Calculated properties

hydroxylated monoclinic HfO2(-111), with 2.3 terminal OH and 2.3 bridging OH per nm², surface Hf atom (bonded to 6 O, and to O of the adsorbate; 1.6 Å below the adsorbate-free surface's top heavy atom) beside the adsorbed product of the step Ru(chd)(CO)3 → Ru(chd)(CO)2* + CO (chd = 1,3-cyclohexadiene), coverage 0.76 per nm² / PBEsol ΔSCF on r2SCAN+rVV10 geometries (remark: its lab check passed, but had no case like this; the product may have lower forms; less sure for a transition metal in a compound) / Hf 4f7/2 BE shift from the substrate signal: 0.28 eV
amorphous SiO2 with 4.1 OH per nm², Hf atom (in a molecule with no bond to the surface; bonded to 3 N and 5 C) of intact adsorbed HfCp(NMe2)3, coverage 0.69 per nm² / HSE06 ΔSCF on r2SCAN+rVV10 geometries (remark: not checked against measurements; one small patch, and a learned potential made the glass; the surface is metastable, as it has a lower form; at best metastable, as a reacted form is lower; less sure for a transition metal in a compound) / ΔBE(Hf 4f7/2) relative to Hf bonded to 3 N and 5 C in HfCp(NMe2)3(g): 0.90 eV